DFT results

When Cs3MgH5 (I4/mcm) is calculated with the Bethe-Salpeter equation (on r2SCAN's bands), the lowest singlet exciton binding energy from the Bethe–Salpeter equation is 0.534 eV and the energy of the first non-dark singlet exciton relative to the lowest singlet is 52 meV.

We ran r2SCAN+rVV10 on CsK2SnTe3 (P2_1/c) and found that its volume is 41.8 Å3/atom.

We ran r2SCAN, for the best-conducting or the mean polarisation on Cu5Ge (P-62m) (remark: above a zero of ε1 at 4.59 eV that is too damped to count) and found that its lowest plasmon energy for the electric field along the most conductive direction or averaged over directions is 14.39 eV.

We ran r2SCAN on SmAgO2 (R-3m) (remark: 4f moments left out) and found that its magnetic moment is 0.00 μ_B/atom.

When rhombohedral BiFeO3 (R3c) (gap: own, wavelength: 193, thickness: 500) is calculated with r2SCAN+U with independent particles and r2SCAN+U's gap, where absorption reaches 1 per μm (remark: by direct transitions alone, 0.13 eV above the indirect gap), the photon energy at which the absorption coefficient reaches 1 μm⁻¹ is 2.71 eV.

We ran r2SCAN on AgCrF4 (P21/c) and found that its largest site-resolved magnetic moment is 2.36 μ_B, its saturation magnetic polarisation Js is 0.00 T and its E(lowest non-FM order) − E(FM) is -11 meV per magnetic atom.

We ran harmonic phonons in HSE06 (as a correction to r2SCAN's) on NaGaGe2O6 clinopyroxene and found that its HSE06-calculated single-axis √⟨u²⟩ of O at T = 298 K is 0.091 angstrom and its average O phonon frequency (HSE06) is 483 cm^-1.

When LiBeP (P4/nmm) is calculated with r2SCAN, the formation energy per atom is -0.66 eV/atom.

When IrPSe4 (P2/m) is calculated with HSE06, the computed minimum direct energy gap is 1.07 eV.

When LaGaTe2 (R-3m) is calculated with r2SCANh, the computed band gap is 1.12 eV.

We ran r2SCAN on Th6MnHg2 (P-62m) and found that its formation energy per atom is -0.10 eV/atom.

When Zr3Co3Ga (Cmcm) is calculated with isotropic Eliashberg theory in r2SCAN, the superconducting transition temperature from isotropic Eliashberg theory is 1.0 K.